DFT results

Calculations on the Co₂MnPd(110) surface [No. 99] (7.8 Å thick film) with DFT (PBE) yield a mean NN distance of 2.451 angstrom, a geometric slab thickness excluding atomic radii of 6.193 angstrom and a shortest interatomic contact of 2.287 angstrom.